r2SCAN run on InGaZnO4 in the amorphous state, O atom (bonded to 1 In, 1 Ga and 2 Zn; 2.75 Å from the defect) at interstitial H (charge -1; as H on metal; nearest metals Ga at 1.6 Å, Zn at 2.0 Å, Ga at 2.8 Å, In at 3.0 Å and Ga at 3.3 Å) (remark: such values missed their lab check; a learned potential made the glass; usually not the lowest form at this charge; includes a lasting rearrangement of the glass) finished: NQCC C_Q for ¹⁷O = -2.48 MHz, EFG asymmetry parameter η = 0.78
r2SCAN run on amorphous InGaZnO_x (In/Ga/Zn molar ratio 1/3/2), O atom (bonded to 3 Ga; 2.84 Å from the defect) at an O vacancy holding one H (charge +1; as H on metal; the missing O was bonded to 1 Ga and 3 Zn; nearest metals Ga at 1.7 Å, Zn at 2.1 Å, Zn at 2.1 Å, Zn at 2.3 Å and Ga at 3.0 Å) (remark: such values missed their lab check; a learned potential made the glass) finished: NQCC C_Q for ¹⁷O = 4.73 MHz, EFG asymmetry parameter η = 0.48